Calculated properties

Ir2NiLa3 in Pnma, #62 by r2SCAN → density 9.92 g/cm3, E_hull (compound itself excluded from the hull) 24 meV/atom, E_coh per atom 5.74 eV atom⁻¹, density of states at the Fermi level 0.59 per eV per atom